{"formula": "BaSr2MgSn2O8", "sg": "P-3m1", "xc": "r²SCAN", "electron effective mass [m_0]": 0.40}
{"formula": "HfO4Zr", "sg": "#115", "case": "under 6 GPa pressure", "xc": "r²SCAN", "electron effective mass [m_0]": 0.86}
{"formula": "Ba2O9SrTi3", "sg": "#6", "case": "(001) biaxial strain, ε = -1.2%", "xc": "r²SCAN", "electron effective mass [m_0]": 0.65}
{"formula": "GeO2Zn", "sg": "#156", "xc": "r²SCAN", "remark": "doubtful: the gap is so narrow that the bands may be inverted", "electron effective mass [m_0]": 0.87}
{"formula": "WMoS4", "sg": "P-6m2", "case": "-2.4% biaxial strain in the (0001) plane", "xc": "LDA (VWN)", "electron effective mass [m_0]": 0.45}
{"formula": "HfN8Si5", "sg": "#6", "xc": "PBEsol", "electron effective mass [m_0]": 0.91}
{"formula": "H7ReSr3", "sg": "#194", "case": "-3% [0001] uniaxial strain", "xc": "AM05", "electron effective mass [m_0]": 0.90}
{"formula": "Ge2O6SnZr", "sg": "#225", "xc": "mBJ", "electron effective mass [m_0]": 0.37}
{"formula": "I2NbS", "case": "ultrathin sheet", "xc": "AM05", "electron effective mass [m_0]": 0.32}
{"formula": "Al3N8Sc5", "sg": "#12", "xc": "PBEsol", "remark": "doubtful", "electron effective mass [m_0]": 0.31}
{"formula": "AlCu2GaTe4", "sg": "#82", "case": "+2.4% [100] uniaxial strain", "xc": "PBE", "electron effective mass [m_0]": 0.06}
{"formula": "MgCdSnGeO6", "sg": "R3", "xc": "PBEsol", "electron effective mass [m_0]": 0.23}
{"formula": "Ga3InSe4", "sg": "#156", "xc": "PBE+D4", "electron effective mass [m_0]": 0.10}
{"formula": "GeN8Si4Zr", "sg": "#6", "xc": "GFN1-xTB (tight binding)", "remark": "doubtful", "electron effective mass [m_0]": 3.62}
{"formula": "WMo3S3Se5", "sg": "P3m1", "case": "-3.6% biaxial strain in the (0001) plane", "xc": "PBE+D3(BJ)", "electron effective mass [m_0]": 0.53}
{"formula": "Ga3Al3P2As4", "sg": "P3m1", "case": "+3.38% shear strain between [1-100] and [0001]", "xc": "GLLB-SC", "remark": "doubtful", "electron effective mass [m_0]": 0.31}
{"formula": "Mg5O7Zn2", "sg": "#12", "xc": "r²SCAN", "electron effective mass [m_0]": 0.34}
{"formula": "Ge3N8Si3", "sg": "#6", "xc": "mBJ", "electron effective mass [m_0]": 0.39}
{"formula": "Au2GeO2", "sg": "C2/c", "xc": "PBEsol", "electron effective mass [m_0]": 0.74}
{"formula": "Al2BN3", "sg": "#156", "case": "under 8 GPa pressure", "xc": "PBE", "remark": "doubtful", "electron effective mass [m_0]": 0.56}
{"formula": "rock-salt ClLi", "case": "under 6 GPa pressure", "xc": "PBE", "electron effective mass [m_0]": 0.42}
{"formula": "KAgCl2", "sg": "P-3m1", "xc": "PBE", "electron effective mass [m_0]": 0.39}
{"formula": "Al2AsP", "sg": "#160", "xc": "PBE+D4", "electron effective mass [m_0]": 0.33}
{"formula": "Mo4Se7Te", "sg": "Pm", "case": "+1.5% biaxial strain in the (001) plane", "xc": "LDA", "remark": "doubtful", "electron effective mass [m_0]": 0.91}
{"formula": "CaF2", "sg": "Fm-3m", "xc": "PBE", "electron effective mass [m_0]": 0.56}
{"formula": "alpha-N4Si3", "sg": "#159", "case": "applied [1-100]–[0001] shear of +4.5%", "xc": "BLYP", "electron effective mass [m_0]": 0.70, "experiment": "N4Si3 (amorphous): electron mass 0.5 m_e (film, approximate value)"}
{"formula": "Sr2CP2Cl2", "sg": "C2/m", "case": "-2% biaxial strain in the (001) plane", "xc": "PBE", "remark": "doubtful", "electron effective mass [m_0]": 2.65}
{"formula": "FK3Te", "sg": "#221", "case": "(001) biaxial strain, ε = +2.4%", "xc": "PBE", "electron effective mass [m_0]": 0.28}
{"formula": "33R-CSi", "case": "under uniaxial strain of +1.6% in the [0001] direction, other dimensions fixed", "xc": "r²SCAN", "electron effective mass [m_0]": 0.48, "experiment": "unstrained CSi (alpha, wurtzite, P63mc): electron mass 0.6 m_e (300 K)"}
{"formula": "CuAu-I ordered InGaAs2", "sg": "P-4m2", "xc": "r²SCAN", "remark": "doubtful: the gap is so narrow that the bands may be inverted", "electron effective mass [m_0]": 0.02}
{"formula": "cubic PbHfO3", "sg": "Pm-3m", "xc": "rSCAN", "electron effective mass [m_0]": 0.29}
{"formula": "IMgS2Sc", "sg": "#119", "xc": "LDA", "electron effective mass [m_0]": 0.89}